First-principles data

HISS gives the Zr_{Si}–O_{i} pair in α-quartz SiO2 (P3221, No. 154) (spin magnetic moments of 1 and 0 μB in charge states -1 and -2, respectively, metastable in charge state -1) (remark: such values missed their lab check) an E_rel (q = -1, from the q = -2 geometry) of 1.96 eV, a Huang–Rhys factor for lattice relaxation after the charge-state change -2 → -1, evaluated in charge state -1 of 52, an effective phonon frequency ħΩ for charge state -1 in the -1/-2 configuration coordinate diagram of 33 meV, an E_rel (q = -2, from the q = -1 geometry) of 2.18 eV, a Huang–Rhys factor for lattice relaxation after the charge-state change -1 → -2, evaluated in charge state -2 of 51 and an effective phonon frequency ħΩ for charge state -2 in the -1/-2 configuration coordinate diagram of 39 meV.
hybrid DFT (HSE06) gives the Si_{Hf}–Sn_{Hf} pair in monoclinic HfO2 (P21/c, No. 14) (charge -1, spin 1/2, about C1 symmetry, nucleus: O with 2 Hf at 2.04 to 2.06 Å and 1 Sn at 2.16 Å, 2.16 Å from the atom with the most spin) (remark: this charge is never the stable one) an a_iso(¹⁷O) of -29.9 MHz, an anisotropic ¹⁷O hyperfine coupling constant b (A∥ = a + 2b) of -8.17 MHz, a quadrupolar coupling constant χ of oxygen-17 of 1.28 MHz, an asymmetry parameter η of 0.73, a ∫(ρ↑ − ρ↓) dV over the atom's Voronoi cell of 0.053 electrons and a PAW-sphere s spin population of the atom of 0.004 electrons.
r²SCAN+rVV10 gives the reaction Zn* + 2 F* + PMe3(g) → ZnF2(PMe3)(g) at the added Zn atom (originally bonded to 5 F) on (110) ZnF2 with one additional ZnF2 unit (cell area 1.65 nm²) (remark: not checked against measurements) an overall reaction energy per atom removed of 1.43 eV.
scalar-relativistic CCSD(T) predicts that an isolated neutral Fe–Ga atom pair (head-on approach along the lowest potential curve found, at the stated c.m. energy) (remark: not checked against measurements; less sure, as one determinant describes the pair poorly) has a minimum internuclear distance at a collision energy of 3 eV of 1.727 Å.
DFT (r2SCAN) gives C on Al's site next to F on O's site in α-Al2O3 (R-3c) (charge +3, C1 symmetry, local vibrational mode: the 2nd highest of 3) (remark: its lab check passed, but had no case like this) a ¹²C→¹³C isotope shift of the harmonic frequency for the defect's C atom of -40.6 1/cm and a ¹⁶O → ¹⁸O isotope shift of the harmonic frequency for an O atom 1.30 Å from the defect C atom of -10.1 1/cm.
RPBE on r²SCAN geometries predicts that an extra Cu atom in amorphous Ta39Al14N47 (relaxed from the largest voids, mean over sites) (remark: the same calculation in r2SCAN missed its lab check; a learned potential made the glass; an estimate, as the glass settled further at some sites; single hops understate the barrier to diffusion) has a dissolution energy at the saddle point of the lowest-barrier hop, relative to bulk Cu of 2.58 eV.
hybrid DFT (HSE06) gives a Ge_{In} center in cubic InAl3P4 (P-43m, No. 215) (atomically ordered alloy) (remark: the host's gap may be too narrow; this method missed its lab check) a (0/1+) charge transition level above the VBM of 2.15 eV and a (0/1+) charge transition level below the CBM of 0.26 eV.
transition-state theory on HSE06-D3(BJ)//r²SCAN+rVV10 gives the etch step (*Ge)2Ge(OH)2 + HF(g) → (*Ge)GeF(OH)2 + *GeH (HF breaking the Ge-Ge back bond; once the site has reacted with 1 H2O) on Ge(111), with one H on each top Ge atom (1.25 nm² cell) (remark: r2SCAN+rVV10 missed its lab check on barriers; a higher saddle may lie on the way) a log10 reaction rate (s⁻¹ per free site, from gas, 1 Torr, 25 °C) of -19.2, a log10 reaction rate (s⁻¹ per free site, from gas, 1 Torr, 250 °C) of -9.9, a log10 reaction rate (s⁻¹ per free site, from gas, 1 Torr, 600 °C) of -4.8, a log10 of the rate constant in s⁻¹ for reaction from the adsorbed state at 25 °C of -17.8, a log10 of the rate constant in s⁻¹ for reaction from the adsorbed state at 250 °C of -4.6 and a log10 of the rate constant in s⁻¹ for reaction from the adsorbed state at 600 °C of 2.5.
PBEsol + non-self-consistent spin-orbit coupling on rescaled r²SCAN geometries gives a freestanding 1.42-nm-thick (100)-oriented thin film of cubic Mo3Al (Pm-3n, No. 223) (11 atomic layers thick, Al/Mo-terminated on both sides, at 300 K, current parallel to the better-conducting in-plane <100> axis) (remark: not checked against measurements) a width-normalized ballistic conductance of 9.49 G₀/nm, a ballistic conductance normalised to cross-sectional area of 0.520 ×10¹⁵ S/m², a ballistic G/A as a fraction of the bulk value of 0.939 and a conductivity relative to bulk at the same constant relaxation time of 0.699.
r²SCAN+rVV10 predicts that the band of the symmetric C-H stretch of CH2 bonded to C and three Mo (one mode per cell) at the reacting site after the step ZnEt2 → ZnEt* + Et* on bare Mo(110) (1.1 nm² cell) (remark: such values missed their lab check in r2SCAN+rVV10; the product may have lower forms) has a harmonic vibrational wavenumber ν̃ of 2656 1/cm and a harmonic wavenumber with deuterium substituted for hydrogen of 1932 1/cm.
r²SCAN+rVV10//rev-vdW-DF2 predicts that the reaction AlI3* → AlI2* + I* on Al-terminated γ-TiAl(110) precovered with 17.5 Al per nm² (1.37 nm² cell) (remark: the same calculation in rev-vdW-DF2 missed its lab check on clean surfaces' barriers; the slab's lower magnetic state isn't used) has an intrinsic activation energy of the surface step, from the adsorbed reactant of 0.24 eV and an apparent activation barrier, referenced to the gas-phase reactant of -1.60 eV.
transition-state theory on PBEsol with r²SCAN+rVV10's prefactor predicts that one Na adatom on the clean monoclinic ZrO2(-111) surface (remark: the same calculation in r2SCAN+rVV10 missed its lab check on barriers) has a hop frequency per pathway in the second easiest direction at 25 °C of 35000 s⁻¹, a hop frequency per pathway in the second easiest direction at 100 °C of 2e+06 s⁻¹, a hop frequency per pathway in the second easiest direction at 250 °C of 1.9e+08 s⁻¹ and a hop frequency per pathway in the second easiest direction at 400 °C of 2.5e+09 s⁻¹.
hybrid DFT (HSE06) predicts that Au on Si's site next to interstitial Cr in diamond cubic Si (Fd-3m) (charge +1, spin 1, about C3v symmetry, nucleus: Si with 3 Si at 2.35 to 2.40 Å, 1 Au at 2.49 Å and 1 Cr at 2.72 Å, 2.72 Å from the atom with the most spin, mean of 3 alike) (remark: may be spin-contaminated; the isotropic part lacks core polarization) has a smallest-magnitude principal value of the ²⁹Si hyperfine tensor of 44.9 MHz, a middle principal silicon-29 HFC value by magnitude of 47.0 MHz and a ²⁹Si principal hyperfine coupling constant of largest magnitude of 83.9 MHz.
r²SCAN+rVV10 predicts that the band of the N-H stretch of weakly hydrogen-bonded NH bonded to three Al (2 modes per cell) at the reacting site before the step O-H* + MoO2Cl2 → O-MoO2Cl* + HCl on (10-10) surface of AlN with one OH group bonded to each outermost aluminum and one hydrogen atom to each outermost nitrogen (simulation cell of 0.9 nm²) has a mean length of the bonds involved in the stretch of 1.028 Å, a bond-parallel Cartesian force constant k∥ between the two bonded atoms of 36.9 eV/Å² and a H-bond contact distance between H and O of 2.23 Å.
hybrid DFT (HSE06) predicts that a C dangling bond (backed by three Si, a C adatom over a second-layer C) with added F near the interface of nitrided SiO2 on the polar faces of 4H-SiC (0.4 Å into the amorphous SiO2 from interface 1, the Si face, (0001), of 4H-SiC against nitrided SiO2) (remark: one site in one model; shallow levels aren't counted; a lower structure may be missing) has a q (stable for all EF in the 4H-SiC gap) of 0.00 e.
rev-vdW-DF2 gives an ordered monolayer of the phosphonic acid C2H7O3P (R-PO(OH)2 → RPO3H* + ½ H2, R = ethyl) on clean Ni(111) single-crystal surface (remark: this kind of calculation missed its lab check) a grafting density giving the lowest per-molecule energy (of 3.21, 3.85 and 4.81) of 4.81 molecules/nm².
RPBE//rev-vdW-DF2 gives IrCl(CO)3 adsorbed on (110)-oriented, Al/Ir-terminated IrAl after prior adsorption of 3.9 C2H5 per nm² (A = 1.02 nm²) (remark: the same calculation in rev-vdW-DF2 missed its lab check on clean surfaces; an adsorbed state may be short-lived; it may split as it lands) a shift in adsorption energy vs. the clean surface (positive if weaker) of 1.11 eV.
harmonic transition-state theory on optB88-vdW//rev-vdW-DF2 predicts that the reaction Hf(N(CH3)2)* + H* → Hf* + HN(CH3)2* on Hf/N-terminated HfN(100) (remark: the same calculation in rev-vdW-DF2 missed its lab check on barriers; the saddle is only one stage's, and another may be higher; DFT didn't follow the whole path) has a log10(kf/s⁻¹) at 200 °C, per site at unit coverages of -9.8, a log10(kf/s⁻¹) at 300 °C, per site at unit coverages of -5.8, a log10(kf/s⁻¹) at 400 °C, per site at unit coverages of -2.9 and a log10 of the reverse rate coefficient in s⁻¹ per surface site at 300 °C, for unit coverages of the reacting species of 8.4.
hybrid DFT (HSE06) predicts that the Sr_{Hf}–Y_{Hf} pair in HfZrO4 (Pc, No. 7) (polar orthorhombic phase, Hf and Zr in alternate (001) planes, charge 0, spin 1/2, about C1 symmetry, nucleus: Zr with 7 O at 2.08 to 2.30 Å, 2.11 Å from the atom with the most spin) (remark: a lower, rearranged state exists; the isotropic part is numerically unsure by about 3 MHz; the isotropic part lacks core polarization) has a smallest-magnitude principal value of the ⁹¹Zr hyperfine tensor of 11.2 MHz, a zirconium-91 principal hyperfine coupling (intermediate in magnitude) of 11.3 MHz and a largest-magnitude principal value of the ⁹¹Zr hyperfine tensor of 12.5 MHz.
DFT (r2SCAN) gives Sn at the coincidence interface of Rh(111) with cubic (3C) SiC(111) terminated by Si (substituting on the most compressed Rh site, one solute atom per 0.75 nm², matched at 4:3 surface cells, rotated by 30°, SiC strained by 0.7% and 0.7%) (remark: not checked against measurements; an idealized interface, with no sites tried inside the SiC) a segregation energy relative to a substitutional site in bulk Rh (negative = favorable segregation) of -0.02 eV.
r²SCAN molecular dynamics gives the recoil ejection of O from the surface of initially clean Cu(111) surface with O at a coverage of 9.1 × 10¹⁴ cm⁻² (outermost O atom with 3 O-Cu bonds to the surface, recoil along the outward surface normal, 0.66 nm² cell, 0 K) (remark: this method missed its lab check on differences between elements' cohesive energies; from the kinematics of one elastic head-on hit from behind, so not a sputtering threshold) a minimum incident He ion energy to reach the recoil threshold of 10.5 eV, a minimum incident Ne ion energy to reach the recoil threshold of 6.83 eV, a minimum incident Ar ion energy to reach the recoil threshold of 8.25 eV, a minimum incident Kr ion energy to reach the recoil threshold of 12.5 eV, a minimum incident Xe ion energy to reach the recoil threshold of 17.4 eV and a threshold electron energy for knock-on ejection of 47.0 keV.
HSE06 (relaxed in HSE06) predicts that the chlorine-on-oxygen substitutional defect in InGaZnO4 (amorphous, low density, 5.24 g/cm³) (averaged over sites) (remark: a learned potential made the glass; not checked against measurements) has a Fermi level, counted upwards from the conduction band minimum, at which the ion takes two electrons and parts into a neutral O vacancy and a distant ion (charge +1) of 0.37 eV.
LAK on r²SCAN geometries predicts that an O atom (neighbours Ga at 1.87 Å (which has 4 O), Ga at 1.93 Å (6 O), Ga at 1.94 Å (3 O); 2.72 Å from the defect) at an O vacancy with one H 3.0 Å away (charge -1; as H on metal; the missing O was bonded to 3 Ga; the metals nearest to the vacant site are Ga at 1.5 Å, Ga at 1.8 Å, Ga at 2.3 Å, Ga at 3.2 Å and Ga at 3.5 Å) in non-crystalline Ga2O3 (remark: such values missed their lab check; a learned potential made the glass; metals trap two of the electrons) has a ¹⁷O quadrupole coupling C_Q (eQV_zz/h) of 6.07 MHz and an electric field gradient asymmetry parameter of 0.27.
dielectric-dependent range-separated hybrid r²SCAN predicts that Si on Se's site in free-standing monolayer 1T-ZrSe2 (remark: depends on the cell's size; a charge is only barely stable; such values missed their lab check) has a (0/1+) charge transition level above the VBM of 1.12 eV, a (0/1+) charge transition level below the CBM of 0.71 eV and a (+1/0) charge transition level relative to the vacuum level of -5.38 eV.
optB88-vdW//rev-vdW-DF2 gives CHOH* → HCO* + H* on the Si/Ti-terminated C54-TiSi2(131) surface (lattice parameters a < b < c) (remark: not checked against measurements) a reaction energy relative to isolated adsorbed species, without coadsorbate interactions of -0.81 eV.
r²SCAN with half a core hole gives an O atom (neighbours Ga at 1.89 Å (which has 4 O), Zn at 1.95 Å (4 O), Zn at 2.12 Å (5 O), Zn at 2.17 Å (4 O)) in amorphous InGaZnO_x (In/Ga/Zn molar ratio 1/1/4) (defect-free quenched configuration #5, spectral broadening 1 eV, measured ZnO peak used as the energy calibration standard) (remark: not checked against measurements; a learned potential made the glass) a cross-section at the top of the only O K-edge NEXAFS peak of 1.45 Mb.
DFT (r2SCAN) predicts that the C_{Si}–C_{i} pair in 4H-SiC (most favourable atomic arrangement for each defect charge) (remark: the spin is unsure; not checked against measurements) has a minimum principal component of the elastic dipole tensor for q = 0 (positive = expansive) of -11.0 eV, an intermediate principal elastic dipole component, charge 0 (sign convention: positive = expansive) of -4.4 eV and a P1 in the 0 charge state (elastic dipole principal values ordered P1 ≥ P2 ≥ P3, positive for dilatation of the crystal) of 21.6 eV.
r²SCAN on HSE06 geometries gives the Mn_{Ga}–Li_{i} pair in wurtzite GaN (charge 0, spin 5/2, about Cs symmetry, nucleus: Ga with 4 N at 1.90 to 1.96 Å, 3.09 Å from the atom with the most spin, mean of 2 alike) (remark: the isotropic part lacks core polarization; in a test radical the isotropic part was over 25% off the all-electron value) an isotropic hf interaction constant a of ⁶⁹Ga of 12.6 MHz and a Ga-69 dipolar hyperfine constant A_dip (A∥ = A_iso + 2A_dip) of 0.73 MHz.
RPBE gives Pb diffusion in bulk Rh (remark: the same calculation in r2SCAN missed its lab check) an activation energy of diffusion, Ea, with any defect formation energy included of 3.00 eV.
PBEsol on r²SCAN geometries gives amorphous Cu50Zr50 with one Cu atom replaced by Mo (averaged over sites) (remark: not checked against measurements; a learned potential made the glass; some hops end in hardly any well; only 1 site gave a value; sites were chosen for an easy hop of the host's atom) an Em (hop into adjacent Cu vacancy) of 0.34 eV.
r²SCAN+rVV10 predicts that a C atom (bonded to O and 2 C, and to O of the surface) of intact adsorbed hexafluoroacetylacetone (enol) on pristine Cu2O (111) facet (adsorption density 0.81 nm⁻²) (remark: another termination may be more stable; the surface is metastable, as it has a lower form; includes a rearrangement of the slab; at best metastable, as a reacted form is lower) has an internuclear distance of the carbon-oxygen bond of 1.37 Å, a C-C bond length (min) of 1.53 Å, a max. C-C bond distance of 1.55 Å, a C(adsorbate)-O(surface) bond distance of 1.49 Å and a vertical position with respect to the top non-H surface atom prior to adsorption of 1.2 Å.
DD-PBE0 on HSE06 geometries predicts that the P_{Si}–H_{i} pair in tetragonal ZrSiO4 (I41/amd, No. 141) (charge -1, spin 1/2, about C1 symmetry, nucleus: H with 1 P at 1.38 Å, part of the defect, 5.06 Å from the atom with the most spin) (remark: this charge is never the stable one) has an A_iso(¹H) of 0.58 MHz, a ¹H anisotropic hyperfine constant b (A∥ = a + 2b) of 0.70 MHz and a ∫(ρ↑ − ρ↓) dV over the atom's Voronoi cell of 0.001 electrons.